Simulation summary

| formula | space group | case | theory | remark | highest phonon wavenumber at q = 0 (without LO–TO splitting) [1/cm] |
|---|---|---|---|---|---|
| hexagonal CeCuGe | P6_3/mmc | (0001) plane strained biaxially by +1.6% | DFT (PBEsol) | without LO-TO splitting | 222 |
| rhombohedral ZrMo4 | R-3m | - | r2SCAN meta-GGA | without LO-TO splitting | 249 |